## CuAl [#123], -2% biaxial strain in the (110) plane
PET-OMAD-S (machine-learned potential) results
remark: doubtful: it relaxed to a cell whose proportions differ from the given one's by over 8%
energy difference ΔE with respect to the unstrained lattice: 8.050 meV/atom
mean in-plane normal stress in the tension-positive convention: -4.931 GPa

## Zn₃HgS₄ [#156], +1.12% shear strain between [1-100] and [11-20]
PET-OMat-S (machine-learned potential) results
energy difference ΔE with respect to the unstrained lattice: 0.203 meV/atom
shearing stress (τ): 0.278 GPa

## TaAsO₅ [#62], +2.4% shear strain between [100] and [001]
PBE results
energy difference ΔE with respect to the unstrained lattice: 1.064 meV/atom
shearing stress (τ): 0.920 GPa

## willemite-II Si3N4 [I-43d], +3.38% shear strain between [001] and [110]
PBE results
energy difference ΔE with respect to the unstrained lattice: 7.304 meV/atom
shearing stress (τ): 7.090 GPa

## TaScB₄ [#47], -1% biaxial strain in the (001) plane
PET-OMAD-S (machine-learned potential) results
energy difference ΔE with respect to the unstrained lattice: 3.209 meV/atom
mean in-plane normal stress in the tension-positive convention: -5.738 GPa

## ZnMg₃O₄ [#215], -1.5% biaxial strain in the (001) plane
PBE+D3(BJ) results
energy difference ΔE with respect to the unstrained lattice: 2.192 meV/atom
mean in-plane normal stress in the tension-positive convention: -1.550 GPa

## TaHfZr₂Ge₄ [#47], +1% biaxial strain in the (010) plane
PET-OMAD-S (machine-learned potential) results
energy difference ΔE with respect to the unstrained lattice: 3.531 meV/atom
mean in-plane normal stress in the tension-positive convention: 3.065 GPa

## Al2PAs [R3m], +3.6% biaxial strain in the (0001) plane, other dimensions held
PET-OMat-S (machine-learned potential) results
energy difference ΔE with respect to the unstrained lattice: 30.61 meV/atom
mean in-plane normal stress in the tension-positive convention: 5.679 GPa

## Mg5ZnO6 [P31m], +1.5% shear strain between [11-20] and [0001]
MACE-MPA-0+D3(BJ) (machine-learned potential) results
energy difference ΔE with respect to the unstrained lattice: 0.413 meV/atom
shearing stress (τ): 0.748 GPa

## kesterite-type copper zinc tin selenide, -1.5% biaxial strain in the (001) plane
SevenNet-0 (machine-learned potential) results
energy difference ΔE with respect to the unstrained lattice: 1.601 meV/atom
mean in-plane normal stress in the tension-positive convention: -0.719 GPa

## Al₃In₃PAs₅ [#156], +1.5% biaxial strain in the (0001) plane
PET-OMAD-S (machine-learned potential) results
energy difference ΔE with respect to the unstrained lattice: 4.369 meV/atom
mean in-plane normal stress in the tension-positive convention: 1.832 GPa

## marcasite-type ruthenium diantimonide, +1.5% biaxial strain in the (100) plane, other dimensions held
PBEsol results
energy difference ΔE with respect to the unstrained lattice: 8.146 meV/atom
mean in-plane normal stress in the tension-positive convention: 4.103 GPa